Simulation summary

Task: estimate the r²SCAN result for an O atom (bonded to 2 In and 2 Ga; 3.35 Å from the defect) at an O vacancy holding one H (charge +1; as H on metal; the missing O was bonded to 1 In, 1 Ga and 1 Zn; nearest metals Ga at 1.9 Å, Zn at 1.9 Å, In at 2.2 Å, Ga at 3.5 Å and Ga at 3.5 Å) in amorphous InGaZnO4 (cooled at 3 K/ps) (remark: not checked against measurements; a learned potential made the glass; without the cell's charged background, about 0.2 eV higher per unit of positive charge; with the core hole its sign may differ).
Answer: initial-state contribution to the O 1s binding energy shift from the average over O atoms in the defect-free film 0.86 eV and initial-state O 1s core-level binding energy shift relative to the same atom in the defect-free structure 0.14 eV

Task: estimate the r²SCAN result for an O atom (bonded to 2 In and 1 Ga; 2.78 Å from the defect) at an O vacancy holding one H (charge -1; as H on metal; the missing O was bonded to 1 In and 2 Ga; nearest metals Ga at 1.8 Å, Ga at 2.0 Å, In at 2.4 Å, Ga at 2.8 Å and In at 3.1 Å) in a-InGaO (In:Ga = 2:1) (remark: not checked against measurements; a learned potential made the glass; it may ionize in a larger cell; metals trap two of the electrons, and in HSE06 such forms are almost never as stable as charge +1; without the cell's charged background, about 0.2 eV higher per unit of positive charge; with the core hole its sign may differ).
Answer: initial-state contribution to the O 1s binding energy shift from the average over O atoms in the defect-free film -0.16 eV and initial-state O 1s core-level binding energy shift relative to the same atom in the defect-free structure -0.09 eV

Q: What does r²SCAN give for an O atom (bonded to 3 Ga; 3.07 Å from the defect) at an O vacancy holding one H (charge -1; as H on metal; the missing O was bonded to 1 In and 2 Ga; nearest metals In at 1.8 Å, Ga at 2.0 Å, Ga at 2.2 Å, Ga at 3.3 Å and Ga at 3.5 Å) in a-InGaO (In:Ga = 1:5) (remark: not checked against measurements; a learned potential made the glass; metals trap two of the electrons, and in HSE06 such forms are almost never as stable as charge +1; without the cell's charged background, about 0.2 eV higher per unit of positive charge; with the core hole its sign may differ)?
A: The initial-state contribution to the O 1s binding energy shift from the average over O atoms in the defect-free film is 0.49 eV and the initial-state O 1s core-level binding energy shift relative to the same atom in the defect-free structure is 0.16 eV.

Q: What does r²SCAN give for an O atom (bonded to 1 In and 3 Zn; 3.05 Å from the defect) at an O vacancy (charge +2; the missing O was bonded to 1 In and 3 Zn; nearest metals Zn at 2.3 Å, Zn at 2.3 Å, Zn at 2.5 Å, In at 2.5 Å and Zn at 3.1 Å) in a-InZnO (In:Zn = 1:3) (remark: not checked against measurements; a learned potential made the glass; includes a lasting rearrangement of the glass; without the cell's charged background, about 0.2 eV higher per unit of positive charge; with the core hole its sign may differ)?
A: The initial-state contribution to the O 1s binding energy shift from the average over O atoms in the defect-free film is 0.14 eV and the initial-state O 1s core-level binding energy shift relative to the same atom in the defect-free structure is 0.10 eV.